DFT results

CdSnS2 [#186] / rVV10 / calculated band gap 0.9 eV
MgTaAu2 [#139] / HISS / calculated band gap 0.0 eV
Sr8RuIr3 [Pm-3m], -1% uniaxial strain along [111] / GGA-PBEsol / calculated band gap 0.0 eV
Mg3RhAg2 [#123] / AM05 / calculated band gap 0.0 eV